DFT results

cubic RbAu (Pm-3m), Hg substituting for Au (HgAu), 1 out of 16
functional: DFT (PBE)
remark: doubtful
energy of substitution: -0.11 eV

cubic InSn (Pm-3m), Ge substituting for In (GeIn), 1 out of 16
functional: PET-OMat-S (machine-learned potential)
energy of substitution: 0.43 eV

tetragonal Ta2Se8I (I422), Te substituting for I (TeI), 1 out of 4
functional: DFT (PBEsol)
remark: doubtful
energy of substitution: 1.31 eV

cubic Ti4Co4SbAs3 (P-43m), Nb substituting for Ti (NbTi) (site 1 of 2), 1 out of 8
functional: DFT (PBE)
energy of substitution: 1.38 eV

monoclinic TaMoPt4Si6 (Pm), Ga substituting for Si (GaSi) (site 3 of 6), 1 out of 12
functional: DFT (PBE)
energy of substitution: 0.27 eV

GaAlN2 (P1), C substituting for N (site 3 of 6), 1 in 12
functional: DFT (PBEsol)
remark: doubtful: it relaxed to a cell whose proportions differ from the given one's by over 8%
energy of substitution: 4.70 eV

trigonal ordered In0.75Ga0.25Se (P3m1), Te substituting for Se (TeSe) (site 4 of 4), 1 out of 16
functional: PBE+D3(BJ)
energy of substitution: 0.58 eV

SnGeSi4 (Cm), In substituting for Si (site 3 of 8), 1 in 24
functional: DFT (PBE)
remark: doubtful: it includes the strain energy of another functional's geometry
energy of substitution: 0.93 eV

trigonal InGaAsSb (P3m1), S substituting for As (SAs), 1 out of 9
functional: PET-OMAD-S (machine-learned potential)
energy of substitution: -0.12 eV

monoclinic ordered Mg0.75Zn0.25O (C2/m), Cu substituting for Zn (CuZn), 1 out of 4
functional: DFT (PBEsol)
energy of substitution: 2.22 eV

trigonal Cd3Hg3Se2Te4 (P3m1), Ga substituting for Cd (GaCd) (next to 3 Se and 1 Te), 1 out of 9
functional: SevenNet-l3i5+D3(BJ) (machine-learned potential)
energy of substitution: 0.32 eV

trigonal SiC (P3m1), B substituting for C (BC) (site 3 of 5), 1 out of 20
functional: PBEsol+D3
remark: doubtful: it includes the strain energy of another functional's geometry
energy of substitution: 2.07 eV

trigonal Al2NP (P3m1), Ge substituting for Al (GeAl) (3-fold site), 1 out of 18
functional: DFT (LDA)
remark: doubtful: it includes the strain energy of another functional's geometry
energy of substitution: 2.29 eV

Be4Te3Se (P-43m), Bi substituting for Te, 1 in 12
functional: DFT (PBEsol)
energy of substitution: 2.32 eV

cubic Laves phase NaAu2, Hf substituting for Na (HfNa), 1 out of 8
functional: DFT (r2SCAN)
energy of substitution: 1.71 eV

tetragonal AgGaTe2 (I-42d), Pb substituting for Ag (PbAg), 1 out of 8
functional: SCAN
remark: doubtful: it includes the strain energy of another functional's geometry
energy of substitution: 1.32 eV